Computed values

At the HISS level, a Si vacancy with 4 extra H atoms near the SiO2/Si(001) interface in model 2 (located in Si, interface 1 at a distance of 2.7 Å) (remark: one site in one model; includes a wider rearrangement of the stack; not checked against measurements) shows a binding energy (positive if bound) relative to 4 free H atoms (charge 0 before and after) of 11.32 eV, a binding energy (positive if bound) relative to 4 free H atoms (Fermi level at the VBM of Si) of 10.92 eV, a binding energy (positive if bound) relative to 4 free H atoms (Fermi level at mid-gap of Si) of 11.32 eV and a binding energy (positive if bound) relative to 4 free H atoms (Fermi level at the CBM of Si) of 10.71 eV.
According to r²SCAN ΔSCF, an O atom (neighbours Ga at 1.84 Å (which has 4 O), Ga at 1.86 Å (4 O), Ga at 2.05 Å (5 O), In at 2.50 Å (7 O)) in non-crystalline In–Ga–Zn oxide with [In]:[Ga]:[Zn] = 1:4:1 (pristine, quenched model 5) (remark: not checked against measurements; a learned potential made the glass) has a core-level O 1s binding-energy shift (relative to its element's mean in the defect-free film) of 0.56 eV.
According to HSE06 hybrid DFT, the Sn–Cd complex (SnGa–CdGa) in hexagonal gallium nitride (ground-state structure at each charge state q) (remark: not checked against measurements) has a relaxation volume (charge +1, Fermi level at the valence band top) of 15.4 Å³, a relaxation volume (charge +1, Fermi level at the conduction band bottom) of 21.5 Å³, a slope of the formation energy with tensile biaxial strain in the (001) plane (charge +1, Fermi level at the valence band top) of -375 meV/%, a slope of the formation energy with tensile strain under uniaxial stress along [100] (charge +1, Fermi level at the valence band top, minimum over orientations) of -132 meV/% and a slope of the formation energy with tensile strain under uniaxial stress along [100] (charge +1, Fermi level at the valence band top, maximum over orientations) of -125 meV/%.
At the DFT (PBEsol) level, BaTiO3 (perovskite, 8 f.u. cell, 1 Na in place of Ba, 1 Ta in place of Ti) (single SQS, zero stress, space group Cm) (remark: not checked against measurements) shows a lowest zone-center optical phonon (40-atom cell, no LO-TO splitting) of 91 cm-1 and a highest zone-center optical phonon (40-atom cell, no LO-TO splitting) of 820 cm-1.
According to PBEsol (partly with r²SCAN force constants) + T-matrix, an interstitial Fe atom (Fe(i)) in zinc-blende aluminum antimonide (q = +1, 3 unpaired spins) (remark: not checked against measurements; the defect's scattering is probably a little low; a charged defect's resonance can depend on the cell's size; leaves out scattering by the defect's spin or reorientation; sensitive to a small gap between the defect's levels) has a lowest resonant phonon-scattering frequency (sharp or broad, from the scattering phase shifts) of 2.5 THz.
At the r2SCAN meta-GGA level, an O atom (bonded to 4 Zn; 3.16 Å from the defect) at interstitial H (charge -1; as H on metal; nearest metals Zn at 1.6 Å, Zn at 1.7 Å, Zn at 2.4 Å, Zn at 2.4 Å and Zn at 3.0 Å) in a-Ga-Zn-O (cation ratio Ga:Zn = 1:5) (remark: not checked against measurements; a learned potential made the glass; usually not the lowest form at this charge; without the cell's charged background, about 0.2 eV higher per unit of positive charge; with the core hole its sign may differ) shows an initial-state O 1s binding-energy shift (relative to its element's mean in the defect-free film) of -0.66 eV and an initial-state O 1s binding-energy shift (relative to the same atom without the defect) of 0.27 eV.
At the PBEsol ΔSCF on r²SCAN+rVV10 geometries level, a surface Co atom (bonded to 9 Co, and to Al of the adsorbate; level with the adsorbate-free surface's top heavy atom; one of 3 alike) beside the adsorbed product of the step AlMe3 → AlMe2* + Me* on adsorbate-free Co (0001) facet (surface coverage 1.19 nm⁻²) (remark: its lab check passed, but had no case like this; its calibration, in a metal, may not carry over; the product may have lower forms; about the mean of a spin-split line) shows a core-level Co 2p3/2 binding energy (from the Fermi level, calibrated to one measured line) of 778.20 eV.
According to r2SCAN meta-GGA, the Zr–B complex (ZrAl–BAl) in wurtzite aluminum nitride (charge +1, C1 symmetry, local vibrational mode: the 2nd highest of 3 found about its light atoms, mostly of atoms other than the defect's B, in a phonon gap) (remark: the structure may be metastable in r2SCAN; the defect has a further local mode, which wasn't calculated) has a share of the mode's kinetic energy (on an N 1.67 Å from the defect's B, the higher in share of 2 such) of 0.20, a share of the mode's kinetic energy (on an N 1.64 Å from the defect's B) of 0.12, a share of the mode's kinetic energy (on an N 1.71 Å from the defect's B) of 0.11, a share of the mode's kinetic energy (on an N 1.67 Å from the defect's B, the lower in share of 2 such) of 0.07, a share of the mode's kinetic energy (on the defect's B) of 0.05 and a share of the mode's kinetic energy (on a nearby Zr) of 0.02.
At the LC-ωPBE-D3(BJ)/SMD//B3LYP-D4 with no outer waters level, the reduction of [SnCl2(OH)2(H2O)2] to [SnCl2(H2O)] in aqueous solution, taking up 2 H⁺ and 2 e⁻ and releasing 3 H2O (remark: the same calculation in ωB97M-V/SMD missed its lab check; the method's mean absolute error on like measurements is 0.44 V) shows a standard reduction potential vs SHE of 0.37 V.
At the PBEsol ΔSCF on HSE06 geometries level, an O atom (bonded to 1 H at 0.98 Å, 1 Si at 1.64 Å and 1 Hf at 2.30 Å; bonded to the added H; 0.7 Å into the amorphous SiO2 from the interface) at an O vacancy with added H (charge +3; 1.4 Å into the amorphous SiO2 from the interface) in a stack of layer of (100)-oriented o-Hf0.5Zr0.5O2 with an amorphous SiO2 underlayer (remark: atoms' shifts narrowly missed their lab check; one small model of the interface; the alloy is an ordered stand-in; includes a wider rearrangement of the stack; atoms move off their sites; the passivant doesn't stay bonded at the defect; includes this model's interface dipole) shows a core-level O 1s binding-energy shift (relative to the mean line inside the orthorhombic Hf0.5Zr0.5O2 without the defect) of 3.11 eV, an initial-state part of the O 1s shift (relative to the mean line inside the orthorhombic Hf0.5Zr0.5O2 without the defect) of 1.73 eV and a final-state (screening) part of the O 1s shift (relative to the mean line inside the orthorhombic Hf0.5Zr0.5O2 without the defect) of 1.38 eV.
At the HSE06 hybrid DFT level, N occupying a lattice site of Si with additional H near the interface between a film of HfO2 and its Si(001) substrate (distance from interface 1 2.1 Å, within Si, upper (001) face adjoining HfO2) (remark: one site in one model; shallow levels aren't counted; includes a wider rearrangement of the stack; its depth differs with its charge) shows a stable charge with the Fermi level at the VBM of Si of 2 e and a stable charge with the Fermi level at the CBM of Si of 0.00 e.
At the r²SCAN+rVV10 level, a loss peak (mostly the O-H stretch of OH bonded to Hf; the higher in wavenumber of 2 such) in the infrared difference spectrum (after less before, reacting groups only, field normal to the surface, 20 cm-1 line width) of the step Hf-O-H* + Zr(NMe2)4 → Hf-O-Zr(NMe2)3* + HNMe2 (earlier: HfCl4 binds at O-H and loses Cl as HCl, then H2O replaces the grafted group's Cl with OH, releasing HCl (three times)) on α-cristobalite SiO2(101) with 4.9 single silanols per nm² (1.6 nm² cell) (remark: such values missed their lab check in r2SCAN+rVV10; the product may have lower forms) shows a harmonic wavenumber of 3928 cm-1.
At the PBEsol on HSE06 geometries level, the O–Ga complex (O(i)–Ga(Al)) in alpha-alumina in R-3c, No. 167 (charge +1, spin 1/2, about C1 symmetry, nucleus: Ga with 5 O at 1.82 to 2.07 Å, part of the defect, 2.5 Å from the atom with the most spin) shows a quadrupole coupling eQVzz/h of ⁶⁹Ga of 22.2 MHz and a net spin on the atom (in its Voronoi cell) of -0.001 electrons.
According to ωB97M-V/SMD//B3LYP-D4, the attack of F⁻(aq) that cleaves the Sc–O linkage in Sc(OH)2(H2O)–OSi(OH)3 (a molecular model of scandium silicate) (3 additional explicit waters, etchant concentration 1 mol/L, via initial coordination of the entering group to the metal) (remark: this method missed its lab check; includes the metal's uptake of water; the metal may hold too few waters; forms with a further bridge, which can be much lower, were left out) has a Gibbs energy of the product complex relative to the separated reactants (25 °C) of -45.5 kJ/mol.
At the HSE06 at r²SCAN's lattice level, the vacancy–B complex (VSi–BGe) in zinc-blende Si0.5Ge0.5 in F-43m, No. 216 (an ordered alloy, charge -1, C3v symmetry, local vibrational mode: the 3rd highest of 3, 2-fold degenerate, in a phonon gap) (remark: its lab check passed, but had no case like this; the ground state's spin is unsure; another spin is lower in r2SCAN) shows a harmonic wavenumber (64-site cell, one k-point) of 275 cm-1.
At the RPBE//r²SCAN+rVV10 level, the reaction SiMe3(NHSiMe3) → SiMe3* + NHSiMe3* (dissociative adsorption) on bare monoclinic HfO2(-111) (1.31 nm² cell) (remark: r2SCAN+rVV10 missed its lab check on barriers) shows an activation barrier (from the adsorbed state) of 0.79 eV, a transition-state energy (relative to the separated reactants) of 1.71 eV, a reverse barrier of 1.46 eV and an overall barrier (largest rise from any state to a later one) of 1.71 eV.
At the RPBE on rescaled r²SCAN geometries level, a free-standing 1.32 nm thick (110) film of Os2Al3 in I4/mmm (6 atomic layers, 300 K, current along [1-10]) (remark: not checked against measurements) shows a ballistic conductance per width (Fermi level shifted by -0.2 eV) of 11.5 G₀/nm, a ballistic conductance per width (Fermi level shifted by -0.1 eV) of 11.0 G₀/nm, a ballistic conductance per width (Fermi level shifted by +0.1 eV) of 7.54 G₀/nm and a ballistic conductance per width (Fermi level shifted by +0.2 eV) of 6.11 G₀/nm.
According to r²SCAN+rVV10//rev-vdW-DF2, Al(C2H5)Cp adsorbed on Al/Cu-terminated θ-CuAl2(101) (remark: the same calculation in rev-vdW-DF2 missed its lab check) has a formation energy (against Al(s), CH4(g) and H2(g)) of 6.83 eV.
At the RPBE on rescaled r²SCAN geometries level, F at a vacancy trap on the V sublattice of divanadium nitride in P-31m, No. 162 (F uptake from HF with H2 evolution, at a site bordered by 3 V and 1 N, counting the cost of creating the vacancy by moving one V to its elemental phase) (remark: not checked against measurements) shows a solution energy (without zero-point energy) of 3.29 eV and a solution energy (with zero-point energy from r2SCAN) of 3.24 eV.
According to HSE06 on r²SCAN geometries, an O atom (neighbours Zn at 2.04 Å (which has 4 O), Zn at 2.10 Å (4 O), In at 2.15 Å (5 O), In at 2.16 Å (5 O); 3.14 Å from the defect) at an O vacancy with one H 2.0 Å away (charge 0; as H on metal; the missing O was bonded to 2 In and 2 Zn; the metals nearest to the vacant site are In at 2.1 Å, In at 2.2 Å, Zn at 2.2 Å, Zn at 2.4 Å and Zn at 3.4 Å) in amorphous In-Ga-Zn oxide (In:Ga:Zn = 2:1:1) (remark: a learned potential made the glass; it may ionize in a larger cell; this form is never the stable one in HSE06) has a net s spin on the atom (in its PAW sphere) of 0.007 electrons and a net p spin on the atom (in its PAW sphere) of 0.038 electrons.
According to r²SCAN on r²SCAN+rVV10 geometries, an O atom (bonded to H and C, and to Ir of the surface; donating an H bond to O) of intact adsorbed tBuOH on Ir(111) surface with a 1/4 ML (2×2) oxygen overlayer in fcc hollow sites (surface coverage 0.98 nm⁻²) has a Bader charge of O (ground state) of -1.15 e, a Bader charge of O (with the core hole, counting its charge) of -0.77 e and an adsorbate's gain of Bader electrons with the core hole (which overstates the charge transfer) of 0.31.
At the HSE06 on r²SCAN geometries level, an Zn atom inserted into amorphous Zr2Al2O7 (in the 0 charge state, mean over the most stable site of each cell) (remark: not checked against measurements; a learned potential made the glass; charge or spin leaves the guest in some cells) shows a solution energy (against a free Zn atom) of 1.06 eV.
According to r²SCAN+rVV10, a shorted capacitor of wurtzite AlN (0001) between W(110) electrodes (8 cation planes thick, bcc W strained to fit the film, abrupt single-domain model, polarized from bottom to top, with one N vacancy in the outermost layer at the bottom interface, one per 42 Å², neutral cell, planes counted from the interface that the polarization points away from) (remark: not checked against measurements) has a mean cation Bader charge in cation plane 1 of 2.11 e, a mean cation Bader charge in cation plane 2 of 2.40 e, a mean cation Bader charge in cation plane 3 of 2.40 e, a mean cation Bader charge in cation plane 4 of 2.40 e, a mean cation Bader charge in cation plane 5 of 2.40 e and a mean cation Bader charge in cation plane 6 of 2.40 e.
At the HSE06-D3(BJ) on r²SCAN+rVV10 geometries level, a HfSSe/SnS2 van der Waals bilayer midway between AbC AbC and AbC BcA stacking, upper HfSSe layer with S facing SnS2, Se facing vacuum and Hf in between (sites labeled bottom to top, uppercase for anions and lowercase for cations, strained to the same lattice parameter) (remark: not checked against measurements; sensitive to the layer spacing, which this method didn't relax) shows an energy relative to AbC AbC stacking of 30.73 meV per unit cell.